We ran r²SCAN on AlB2-type niobium diboride and found that its formation energy is -0.75 eV/atom. Measurements on it find a formation enthalpy of -0.853 eV/atom (298 K). When CeNiP (space group P63/mmc) is calculated with r²SCAN, the shear modulus is 64 GPa and the Young's modulus is 161 GPa.